G0W0@ωB97X-D3(BJ)//ωB97X-D3(BJ) run on gaseous WCl5(NHMe2), name: pentachloro(dimethylamine)tungsten (remark: not checked against measurements) finished: binding energy of occupied level 13, counted from the highest, with levels of like energy grouped = 13.6 eV, binding energy of occupied level 14, counted from the highest, with levels of like energy grouped = 14.0 eV, binding energy of occupied level 15, counted from the highest, with levels of like energy grouped = 14.0 eV, binding energy of occupied level 16, counted from the highest, with levels of like energy grouped = 14.6 eV, binding energy of occupied level 17, counted from the highest, with levels of like energy grouped = 14.7 eV, binding energy of occupied level 18, counted from the highest, with levels of like energy grouped = 15.1 eV
G0W0@ωB97X-D3(BJ)//ωB97X-D3(BJ) run on gaseous GeMe3(CF3), name: trimethyl(trifluoromethyl)germane (remark: not checked against measurements) finished: binding energy of occupied level 13, counted from the highest, with levels of like energy grouped = 22.5 eV, binding energy of occupied level 14, counted from the highest, with levels of like energy grouped = 22.8 eV, binding energy of occupied level 15, counted from the highest, with levels of like energy grouped = 23.6 eV, binding energy of occupied level 16, counted from the highest, with levels of like energy grouped = 37.5 eV, binding energy of occupied level 17, counted from the highest, with levels of like energy grouped = 40.0 eV